{"compound": "OH-terminated α-cristobalite SiO₂(101) with 4.9 single Si-OH groups per nm²", "system": "band of the O-H stretch of weakly hydrogen-bonded OH bonded to Si (the higher in wavenumber of 2 such; 2 modes per cell) at the reacting site before the step O-SiMe3* + ZrCl4 → O-ZrCl3* + SiMe3Cl (earlier: SiMe3(NMe2) binds at O-H and loses NMe2 as HNMe2), cell area 1.6 nm²", "method": "rev-vdW-DF2", "mean internuclear distance r of the bonds taking part in the stretch [angstrom]": 0.977}